{"formula": "Fe3Co2Ni", "sg": "P2/m", "case": "+2% biaxial strain in the (100) plane, other dimensions held", "xc": "DFT-PBE", "net magnetic moment μ [μB/atom]": 2.08}
{"formula": "RbCuAlN2", "sg": "P-4m2", "case": "+0.5% biaxial strain in the (001) plane", "xc": "DFT (LDA)", "net magnetic moment μ [μB/atom]": 0.16}
{"formula": "Eu2HgIn", "sg": "Fm-3m", "xc": "DFT-r2SCAN", "net magnetic moment μ [μB/atom]": 3.49}
{"formula": "HfVPtSe6", "sg": "P3m1", "case": "-1% biaxial strain parallel to (11-20)", "xc": "PBE+D3(BJ)", "net magnetic moment μ [μB/atom]": 0.14}
{"formula": "Li3Co3TeO8", "sg": "C2/m", "xc": "DFT-r2SCAN", "net magnetic moment μ [μB/atom]": 0.13}
{"formula": "FeMnGe", "sg": "P63/mmc", "xc": "PW91", "net magnetic moment μ [μB/atom]": 1.49}
{"formula": "FeCo", "sg": "C2/m", "case": "with the lattice vectors of RuCo", "xc": "DFT-PBEsol", "net magnetic moment μ [μB/atom]": 2.23, "measured": "unstrained FeCo (CuZn type, Pm-3m): saturation moment per atom = 2.35 μB (0 K, ordered state)"}
{"formula": "FeCo9", "sg": "Amm2", "xc": "DFT (LDA)", "net magnetic moment μ [μB/atom]": 1.65}
{"formula": "Mn3Ge5As6", "sg": "I-4", "xc": "DFT-PBE", "net magnetic moment μ [μB/atom]": 0.00}
{"formula": "MnCoNi6", "sg": "P4/mmm", "case": "(001) in-plane biaxial strain of +1.6%, no out-of-plane cell relaxation", "xc": "optB88-vdW", "net magnetic moment μ [μB/atom]": 1.11}
{"formula": "alpha-Co", "sg": "P63/mmc", "xc": "DFT (LDA)", "net magnetic moment μ [μB/atom]": 1.55, "measured": "saturation moment per atom = 1.715 μB (hcp, 0 K)"}
{"formula": "MnFeNi2", "sg": "P4/mmm", "case": "-1% biaxial strain parallel to (001)", "xc": "DFT-PBE", "net magnetic moment μ [μB/atom]": 0.00}
{"formula": "RuIrCo", "sg": "P3m1", "case": "+1% [11-20] uniaxial strain", "xc": "AM05", "net magnetic moment μ [μB/atom]": 0.00}
{"formula": "VNbSe4", "sg": "P-6m2", "case": "+0.8% biaxial strain parallel to (0001)", "xc": "PBE+D3(BJ)", "net magnetic moment μ [μB/atom]": 0.18}
{"formula": "Bi2RuFeO6", "sg": "R3", "case": "(0001) in-plane biaxial strain of +3%, no out-of-plane cell relaxation", "xc": "DFT-PBEsol", "remark": "doubtful", "net magnetic moment μ [μB/atom]": 0.38}
{"formula": "IrCoAl2", "sg": "P4/mmm", "case": "-1% [110] uniaxial strain", "xc": "DFT-PBEsol", "net magnetic moment μ [μB/atom]": 0.04}
{"formula": "TaCrN2", "sg": "Pmm2", "case": "with the lattice vectors of TaWN2", "xc": "DFT-r2SCAN", "net magnetic moment μ [μB/atom]": 0.37}
{"formula": "cubic LaFeO3", "sg": "Pm-3m", "case": "pressurized to 2 GPa", "xc": "WC", "net magnetic moment μ [μB/atom]": 0.56, "measured": "LaFeO3 (orthorhombic perovskite, Pnma) at ambient pressure: saturation moment per atom = 0.0088 μB (single crystal, in a saturating field, weak ferromagnetic moment of canted antiferromagnet, bulk)"}
{"formula": "CoSn", "sg": "Pm-3m", "xc": "WC", "net magnetic moment μ [μB/atom]": 0.29}
{"formula": "SrSbFeMnO6", "sg": "R3", "xc": "HSEsol", "net magnetic moment μ [μB/atom]": 0.80}
{"formula": "CoNi3", "sg": "R-3m", "case": "uniaxially strained by -1.5% along [0001], zero transverse strain", "xc": "DFT-PBEsol", "net magnetic moment μ [μB/atom]": 0.87, "measured": "unstrained Co0.25Ni0.75 (alloy, fcc, Fm-3m): saturation moment per atom = 0.876 μB (298 K)"}
{"formula": "FeTaS4", "sg": "P-6m2", "xc": "DFT-PBE", "net magnetic moment μ [μB/atom]": 0.24}
{"formula": "MnTe", "sg": "Fm-3m", "case": "spins ferromagnetic", "xc": "DFT (LDA)", "net magnetic moment μ [μB/atom]": 2.18}
{"formula": "CoGeCrO4", "sg": "Pnma", "xc": "DFT-r2SCAN", "net magnetic moment μ [μB/atom]": 0.00}